{"compound": "Hf2Si2O5N2 glass", "system": "reaction Si-N + H2O → Si-OH + H-N of one molecule with one Si-N bond, at one 1.69 Å bond picked for a low transition state, with the attacked Si bonded to 3 O and 1 N, and the leaving N to 1 Si and 3 Hf at angles of 95°, 97° and 138° to the bond, in the product", "method": "r²SCAN+rVV10", "remark": "a learned potential made the glass; other bonds change too; the attacked bond doesn't fully break", "net Bader charge of the silicon atom under attack [e]": 3.20, "Bader charge of the leaving nitrogen [e]": -1.80, "Bader charge of the molecule-derived O [e]": -1.43, "Bader charge on the transferred H atom [e]": 0.41}
{"compound": "amorphous InGaZnO4 of low density (4.75 g/cm³)", "system": "O atom (of a hydroxyl; neighbours Zn at 2.12 Å (which has 3 O), In at 2.18 Å (5 O), In at 2.32 Å (5 O); H at 0.967 Å; 0.97 Å from the defect) at interstitial H (charge -1; as a hydroxyl; nearest metals In at 2.5 Å, Zn at 2.6 Å, In at 2.8 Å, Zn at 2.8 Å and Zn at 2.8 Å)", "method": "LAK ΔSCF on r²SCAN geometries", "remark": "a learned potential made the glass; metals trap two of the electrons, and in HSE06 such forms are almost never as stable as charge +1; includes a lasting rearrangement of the glass; without the cell's charged background, about 0.2 eV higher per unit of positive charge", "oxygen 1s core-level binding energy minus its mean value in the film without defects [eV]": 1.56}
{"compound": "clean Mo(110) surface", "system": "reaction [C5H7O2]* + Hf(NMe2)4 → NMe2* + [C5H7O2]Hf(NMe2)3* (Hf(NMe2)4 = tetrakis(dimethylamido)hafnium) at a full inhibitor layer of acetylacetone (enol) (bound by Hacac → C5H7O2* + ½ H2; 3.3 per nm²), less one molecule per cell,, 1.54 nm² supercell, gas pressure 10 Pa", "method": "transition-state theory on rev-vdW-DF2//r²SCAN+rVV10", "remark": "not checked against measurements; the reference layer relaxed to a lower form; with estimated vibrations", "log10 of the forward rate constant from the adsorbed state (s⁻¹) at 250 °C": -1.0}
{"compound": "pair of neutral He and Ir atoms in vacuum", "system": "lowest-energy electronic solution found, vs. two non-interacting atoms", "method": "scalar-relativistic PBE0", "remark": "not checked against measurements; lacks spin-orbit coupling, which matters here", "pair potential V(r) at r = 0.6 Å [eV]": 140.9, "pair potential V(r) at r = 0.7 Å [eV]": 80.90, "pair potential V(r) at r = 0.8 Å [eV]": 47.47, "pair potential V(r) at r = 0.9 Å [eV]": 27.95, "pair potential V(r) at r = 1 Å [eV]": 16.31, "pair potential V(r) at r = 1.1 Å [eV]": 9.398}